Simulation summary

- electron-induced dipolar dissociation of gaseous TeO(OH)2 into O⁻ and Te(OH)2⁺: r²SCAN-D4//ωB97X-D3(BJ) (remark: not checked against measurements) thermochemical reaction threshold ΔE(0 K) 11.05 eV
- the gas-phase dissociative ionization e⁻ + Se(NEtMe)(OH) → Se(NEtMe)⁺ + OH + 2 e⁻: r²SCAN-D4//ωB97X-D3(BJ) (remark: not checked against measurements) thermochemical reaction threshold ΔE(0 K) 10.07 eV
- gas-phase dissociative ionization e⁻ + InMe(NHtBu) → In(NHtBu) + CH3⁺ + 2 e⁻: ωB97M-V//ωB97X-D3(BJ) (remark: not checked against measurements) thermochemical reaction threshold ΔE(0 K) 10.55 eV
- gas-phase dissociative ionization e⁻ + Mg(iPr)Cl → MgCl + iPr⁺ + 2 e⁻: CCSD(T)//ωB97X-D3(BJ) (remark: not checked against measurements) thermochemical reaction threshold ΔE(0 K) 9.65 eV
- dissociative electron attachment to gas-phase Al(CF3)Cl forming CF3⁻ and AlCl: PBE0-D3(BJ)//ωB97X-D3(BJ) (remark: not checked against measurements) thermochemical reaction threshold ΔE(0 K) -0.21 eV
- gas-phase dissociative electron attachment e⁻ + BH(OiPr) → B(OiPr) + H⁻: CCSD(T)//ωB97X-D3(BJ) (remark: not checked against measurements) thermochemical reaction threshold ΔE(0 K) 1.57 eV
- the gas-phase dissociative electron attachment e⁻ + PtMe3(OH) → PtMe2(OH) + CH3⁻: CCSD(T)//ωB97X-D3(BJ) (remark: not checked against measurements) thermochemical reaction threshold ΔE(0 K) 2.15 eV
- electron-impact ion-pair formation from gas-phase CuCl(NH2) yielding CuCl⁺ and NH2⁻: r²SCAN-D4//ωB97X-D3(BJ) (remark: not checked against measurements; the double hybrid and the other functionals disagree) thermochemical reaction threshold ΔE(0 K) 12.11 eV
- polar dissociation of an isolated CF3OH molecule to CF3O⁻ and H⁺ by electron impact, parent molecule: trifluoromethanol: CCSD(T)//ωB97X-D3(BJ) (remark: not checked against measurements) thermochemical reaction threshold ΔE(0 K) 14.19 eV
- gas-phase dissociative electron attachment e⁻ + SiCl3(Me-amd) → SiCl2(Me-amd) + Cl⁻, Me-amd: N,N'-dimethylacetamidinato: B2GP-PLYP-D3(BJ)//ωB97X-D3(BJ) (remark: not checked against measurements) thermochemical reaction threshold ΔE(0 K) 1.07 eV
- the gas-phase ion-pair formation e⁻ + GeFCl2 → GeFCl⁺ + Cl⁻ + e⁻: r²SCAN-D4//ωB97X-D3(BJ) (remark: not checked against measurements) thermochemical reaction threshold ΔE(0 K) 9.03 eV
- gas-phase dissociative ionization e⁻ + GaMe2(NMe3) → GaMe2⁺ + NMe3 + 2 e⁻: ωB97M-V//ωB97X-D3(BJ) (remark: not checked against measurements) thermochemical reaction threshold ΔE(0 K) 6.61 eV
- the gas-phase dissociative ionization e⁻ + BMe2(OCH2CF3) → BMe(OCH2CF3)⁺ + CH3 + 2 e⁻: PBE0-D3(BJ)//ωB97X-D3(BJ) (remark: not checked against measurements) thermochemical reaction threshold ΔE(0 K) 10.49 eV
- gas-phase dissociative ionization e⁻ + nPrSH → CH3CH2CH2S + H⁺ + 2 e⁻, parent molecule: 1-propanethiol: r²SCAN-D4//ωB97X-D3(BJ) (remark: not checked against measurements) thermochemical reaction threshold ΔE(0 K) 17.15 eV
- the gas-phase ion-pair formation e⁻ + HfH3Cl → HfH2Cl⁺ + H⁻ + e⁻: r²SCAN-D4//ωB97X-D3(BJ) (remark: not checked against measurements) thermochemical reaction threshold ΔE(0 K) 10.03 eV
- dissociative ionization channel e⁻ + In(O)H → InO⁺ + H + 2e⁻ (gas phase, cation as an ion–neutral complex): r²SCAN-D4//ωB97X-D3(BJ) (remark: not checked against measurements) thermochemical reaction threshold ΔE(0 K) 11.66 eV
- gas-phase dissociative ionization e⁻ + GaMe2I → GaMeI + CH3⁺ + 2 e⁻: CCSD(T)//ωB97X-D3(BJ) (remark: not checked against measurements) thermochemical reaction threshold ΔE(0 K) 12.97 eV
- the gas-phase dissociative ionization e⁻ + HiPr-fmd → iPr-fmd⁺ (rearranged) + H + 2 e⁻, parent molecule: N,N'-diisopropylformamidine: B2GP-PLYP-D3(BJ)//ωB97X-D3(BJ) (remark: this method's mean absolute error is over its lab check's limit) thermochemical reaction threshold ΔE(0 K) 9.61 eV
- gas-phase DEA reaction IrCl(NH2) + e⁻ → Ir(NH2) + Cl⁻: ωB97M-V//ωB97X-D3(BJ) (remark: not checked against measurements; a ground state's spin is unsure) thermochemical reaction threshold ΔE(0 K) 0.28 eV
- the gas-phase dissociative electron attachment e⁻ + GaMe2Br → GaMe2 + Br⁻: CCSD(T)//ωB97X-D3(BJ) (remark: not checked against measurements) thermochemical reaction threshold ΔE(0 K) 0.88 eV
- gas-phase dissociative ionization e⁻ + TiCl2(NEt2) → TiCl2 + NEt2⁺ (rearranged) + 2 e⁻: B2GP-PLYP-D3(BJ)//ωB97X-D3(BJ) (remark: not checked against measurements) thermochemical reaction threshold ΔE(0 K) 8.58 eV
- electron-impact ion-pair formation from gas-phase MoH3 giving rearranged MoH2⁺ and H⁻: r²SCAN-D4//ωB97X-D3(BJ) (remark: not checked against measurements) thermochemical reaction threshold ΔE(0 K) 9.08 eV
- gas-phase dissociative ionization e⁻ + SiMe2(iBu) → SiMe2⁺ + iBu + 2 e⁻: CCSD(T)//ωB97X-D3(BJ) (remark: not checked against measurements) thermochemical reaction threshold ΔE(0 K) 10.40 eV
- gas-phase dissociative electron attachment e⁻ + CH2(SiMe3)2 → (CH3)3SiCHSi(CH3)3 + H⁻, parent molecule: bis(trimethylsilyl)methane: r²SCAN-D4//ωB97X-D3(BJ) (remark: not checked against measurements) thermochemical reaction threshold ΔE(0 K) 3.30 eV
- the gas-phase ion-pair formation e⁻ + MnO2F → MnO2⁺ + F⁻ + e⁻: PBE0-D3(BJ)//ωB97X-D3(BJ) (remark: not checked against measurements; the double hybrid and the other functionals disagree; a ground state's spin is unsure) thermochemical reaction threshold ΔE(0 K) 11.29 eV
- the gas-phase ion-pair formation e⁻ + GaCl2(StBu) → GaCl2⁻ + StBu⁺ (rearranged) + e⁻: PBE0-D3(BJ)//ωB97X-D3(BJ) (remark: not checked against measurements) thermochemical reaction threshold ΔE(0 K) 6.60 eV
- electron-induced dipolar dissociation of gaseous RuO3F into F⁻ and RuO3⁺: B2GP-PLYP-D3(BJ)//ωB97X-D3(BJ) (remark: not checked against measurements; the double hybrid and the other functionals disagree; spin-contaminated) thermochemical reaction threshold ΔE(0 K) 11.97 eV
- gas-phase dissociative electron attachment e⁻ + MgH(OiPr) → MgH + OiPr⁻: r²SCAN-D4//ωB97X-D3(BJ) (remark: not checked against measurements) thermochemical reaction threshold ΔE(0 K) 2.28 eV
- gas-phase dissociative electron attachment e⁻ + TaMe5 → TaMe4 + CH3⁻: r²SCAN-D4//ωB97X-D3(BJ) (remark: not checked against measurements; a structure keeps a stray imaginary mode) thermochemical reaction threshold ΔE(0 K) 2.38 eV
- the gas-phase ion-pair formation e⁻ + Si(NMe2)3(OMe) → Si(NMe2)3⁺ + OCH3⁻ + e⁻: r²SCAN-D4//ωB97X-D3(BJ) (remark: not checked against measurements) thermochemical reaction threshold ΔE(0 K) 8.42 eV
- gas-phase ion-pair formation e⁻ + ZrF4(NHMe2) → ZrF3(NHMe2)⁺ + F⁻ + e⁻: B2GP-PLYP-D3(BJ)//ωB97X-D3(BJ) (remark: not checked against measurements) thermochemical reaction threshold ΔE(0 K) 9.05 eV
- gas-phase dissociative electron attachment e⁻ + MoCl4(OiPr) → MoCl3(OiPr)⁻ + Cl: B2GP-PLYP-D3(BJ)//ωB97X-D3(BJ) (remark: not checked against measurements) thermochemical reaction threshold ΔE(0 K) 0.38 eV